First-principles data

According to PBEsol (partly with r2SCAN force constants) + T-matrix and Boltzmann transport, interstitial F (F_{i}) in c-BN (defect charge -1, concentration 1e20 cm⁻³, carrier-phonon scattering not included) (remark: the same calculation in r2SCAN missed its lab check on dopants that give free carriers; the defect's scattering is probably a little low) has a lattice thermal conductivity at 300 K (with only the defect's force-constant change, as if it had no mass) of 366 W/(m K).